DFT results

## InGaAl2PN3 [Pm]
DFT-LDA results
remark: doubtful: it includes the strain energy of another functional's geometry
energy relative to the composition-weighted average of InGaAl2N4 and InGaAl2P4 in their Pm forms: 266.3 meV/atom